When the neutral Vac_S defect in wurtz-kesterite Li2S4SnZn is calculated with r²SCAN, the change in total cell magnetization due to one vacancy is 0.00 Bohr magnetons. We ran r²SCAN on a neutral Li vacancy in Li6Mn2O7 (space group P-1) and found that its change in total cell magnetization due to one vacancy is 1 Bohr magnetons. We ran r2SCAN+U on a neutral O vacancy in Li2CoSiO4 (space group Pmn21) and found that its change in total cell magnetization due to one vacancy is 0.00 Bohr magnetons. When the neutral Vac_Se defect in 3R-niobium diselenide is calculated with r2SCAN+rVV10, the change in total cell magnetization due to one vacancy is -8.18 Bohr magnetons. When the neutral Vac_Cu defect in copper tantalum telluride (Cu3TaTe4) (space group P-43m) is calculated with r²SCAN, the change in total cell magnetization due to one vacancy is 0.00 Bohr magnetons. We ran r²SCAN on the neutral Vac_O defect in Ba2Cu2O3 (space group C2/m) and found that its change in total cell magnetization due to one vacancy is 0.00 Bohr magnetons. We ran r²SCAN on the neutral Vac_Mg defect in MgN2Ta (space group I41/amd) and found that its change in total cell magnetization due to one vacancy is 0.00 Bohr magnetons. We ran r2SCAN+U on a neutral Cr vacancy in Mn2FeCr3O8 (space group R-3m) and found that its change in total cell magnetization due to one vacancy is 0.00 Bohr magnetons. We ran r²SCAN on a neutral Se vacancy in SrCu2GeSe4 (space group P3121) and found that its change in total cell magnetization due to one vacancy is 0.00 Bohr magnetons. When the neutral Va_V defect in barium metavanadate (BaV2O6) (space group C222) is calculated with r²SCAN, the change in total cell magnetization due to one vacancy is 1 Bohr magnetons. When the neutral Vac_O defect in Ba3Ir2LaO9 (space group P63/mmc) is calculated with GGA-PBEsol, the change in total cell magnetization due to one vacancy is 0.00 Bohr magnetons. When the neutral Vac_Mo defect in MoO6Zr2 (space group P-1) is calculated with r2SCAN+U, the change in total cell magnetization due to one vacancy is -6 Bohr magnetons. We ran r2SCAN+rVV10 on the neutral Vac_Cd defect in ordered Mg0.25Cd0.5Zn0.25Se (space group I-42m) and found that its change in total cell magnetization due to one vacancy is 0.00 Bohr magnetons. When the neutral Vac_Te defect in ordered CuGa0.5Al0.5Te2 (space group I-4) is calculated with r2SCAN+rVV10, the change in total cell magnetization due to one vacancy is 0.00 Bohr magnetons. We ran r²SCAN on the neutral Vac_O defect in ordered Mg0.5Cd0.5O (space group R-3m) and found that its change in total cell magnetization due to one vacancy is 0.00 Bohr magnetons. We ran r2SCAN+rVV10 on the neutral Vac_O defect in β-GaInO3 and found that its change in total cell magnetization due to one vacancy is 0.00 Bohr magnetons. We ran r2SCAN+rVV10 on the neutral Vac_Se defect in rock salt terbium monoselenide (space group Fm-3m) (remark: 4f moments left out) and found that its change in total cell magnetization due to one vacancy is 0.00 Bohr magnetons. We ran r²SCAN on the neutral Vac_Ag defect in Ag2CdGeSe2Te2 (space group C2) and found that its change in total cell magnetization due to one vacancy is 0.00 Bohr magnetons. We ran r2SCAN+rVV10 on a neutral Ga vacancy in LiGaSe2 (space group Pna21) and found that its change in total cell magnetization due to one vacancy is 1 Bohr magnetons. When the neutral Vac_O defect in strontium tellurate (SrTeO4) (space group P21/c) is calculated with r2SCAN+rVV10, the change in total cell magnetization due to one vacancy is 0.00 Bohr magnetons. When the neutral Vac_Te defect in As3Ga3MgTe (space group R3m) is calculated with r2SCAN+rVV10, the change in total cell magnetization due to one vacancy is 0.00 Bohr magnetons. When the neutral Vac_S defect in ordered Hg0.2Cd0.8S (space group I-4) is calculated with r2SCAN+rVV10, the change in total cell magnetization due to one vacancy is 0.00 Bohr magnetons. We ran r2SCAN+rVV10 on a neutral Se vacancy in Cs3Bi7Se12 (space group Cm) and found that its change in total cell magnetization due to one vacancy is 0.00 Bohr magnetons. We ran r²SCAN on the neutral Vac_Se defect in AlCuGeSe4 (space group I-4) and found that its change in total cell magnetization due to one vacancy is 0.00 Bohr magnetons. When a neutral O vacancy in Cu3Nb2O8 (space group P-1) is calculated with r2SCAN+rVV10, the change in total cell magnetization due to one vacancy is 2 Bohr magnetons. We ran r2SCAN+rVV10 on a neutral Ge vacancy in BiGeTe3 (space group R-3) and found that its change in total cell magnetization due to one vacancy is 0.00 Bohr magnetons. We ran r2SCAN+rVV10 on the neutral Vac_Ti defect in O13Ti8 (space group R-3) and found that its change in total cell magnetization due to one vacancy is 0.00 Bohr magnetons. When the neutral Vac_O defect in alpha-manganese molybdate (space group C2/m) is calculated with r2SCAN+U, the change in total cell magnetization due to one vacancy is 0.00 Bohr magnetons. We ran r2SCAN+rVV10 on the neutral Vac_Se defect in NaSe4Tb3 (space group Pm-3m) (remark: 4f moments left out) and found that its change in total cell magnetization due to one vacancy is 0.00 Bohr magnetons. We ran r²SCAN on the neutral Vac_O defect in orthorhombic perovskite scandium aluminate and found that its change in total cell magnetization due to one vacancy is 0.00 Bohr magnetons. When a neutral Te vacancy in Ag2CdSnTe2Se2 (space group Fmm2) is calculated with r2SCAN+rVV10, the change in total cell magnetization due to one vacancy is 0.00 Bohr magnetons. We ran r²SCAN on a neutral Cd vacancy in defect chalcopyrite CdAl2S4 (space group I-4) and found that its change in total cell magnetization due to one vacancy is 2 Bohr magnetons.